| Formula | Symmetry | System | observed | Theory | Remark | Result |
|---|---|---|---|---|---|---|
| chalcopyrite AgGaSe$_2$ | #122 | Cl at the Se position, 1 in 16 | undoped AgGaSe2 (chalcopyrite, I-42d): band gap 1.83 eV (300 K) | PBEsol | - | theoretical width of the largest electronic gap close to E$_F$ 0.209 eV; theoretical highest occupied to lowest unoccupied eigenvalue gap 0.000 eV |
| SrIr2Si2 | P4/nmm | (100) surface, 4.1 Å film | - | HSE06 | doubtful: it includes the strain energy of another functional's geometry | surface energy per unit area 1.35 J/m^2 |
| (100)-oriented Ba$_2$O surface | #129 | 7.6 Å film | - | PBEsol | - | surface energy per unit area 0.32 J/m^2 |
| (11$\bar{2}$0)-oriented HfPo surface | #194 | 3.7 Å film | - | r2SCAN | - | average nearest-neighbor distance ⟨d$_{NN}$⟩ 3.042 Å; film thickness measured between the outermost atomic centers 3.034 Å; minimum atomic pair distance r$_{min}$ 3.042 Å |